formula, case, functional, remark, rise of the absorption edge (undoped host with as many electrons in rigid bands) [eV], optical effective mass (undoped host with as many electrons in rigid bands) [m_e], unscreened plasma energy (undoped host with as many electrons in rigid bands) [eV]
β-Ga₂O₃ (C2/m) with substitutional Hf_Ga at a concentration of 1.6×10²¹ cm⁻³ (4.17% of Ga sites), "r2SCAN cell dimensions of the dopant-free crystal, periodic neutral dopants on 6-coordinate sites with O ligands, local point group m, spin-orbit effects excluded", HSE06 on r2SCAN geometries, this method missed its lab check, 1.395, 0.466, 2.17